DFT results

- rhombohedral SnGe3O8 in R-3: SOGGA (remark: doubtful: the cell and its end members may not have kept one structure) ΔE_mix vs. Pa-3 SnO2 and Pa-3 GeO2 -12.73 meV/atom